We ran r2SCAN with HSE06's shift on a-Si<sub>0.69</sub>Ca<sub>0.31</sub>O<sub>0.432</sub>N<sub>0.839</sub> (remark: a learned potential made the glass) and found that its theoretical optical band gap (Tauc) is 4.97 eV and its refractive index at 633 nm is 1.902.
When amorphous 71SiO<sub>2</sub>-29BaO (mol%) is calculated with r²SCAN (remark: a learned potential made the glass), the static relative permittivity ε<sub>r</sub> is 7.50.
We ran r2SCAN+rVV10 on amorphous Si53B25Ge16Al6 oxide (remark: a learned potential made the glass) and found that its density is 2.392 g/cm³, its E is 51.9 GPa, its mean coordination of the cations is 3.75, its average nearest-neighbor bond length is 1.598 Å and its E<sub>form</sub> is -2.65 eV per atom.
We ran r2SCAN+rVV10 on amorphous 61SnO<sub>2</sub>-27HfO<sub>2</sub>-12ZrO<sub>2</sub> (mol%) (remark: a learned potential made the glass) and found that its density is 7.071 g/cm³, its E is 125 GPa, its mean coordination of the cations is 6.03, its average nearest-neighbor bond length is 2.087 Å and its E<sub>form</sub> is -2.48 eV per atom.